First-principles data

| crystal | symmetry | method | computed band gap [eV] |
|---|---|---|---|
| Mg5Rh6As6 | Im-3m | GGA-PBEsol | 0.00 |
| Ni5ZnGe3 | P63/mcm | r²SCAN | 0.00 |
| Gd4V3O4Se5 | R-3m | HSE | 2.58 |
| GaCrV3MoO9 | P321 | HSE | 2.12 |
| Al2GeO5 | C2/c | HSE | 6.14 |
| GdIn3Ga8F36 | P-3m1 | PBE0 | 7.64 |
| Al8V7O25(BO3) | P1 | HSE | 2.21 |
| Ca6HfO8 | Fm-3m | HSE | 5.85 |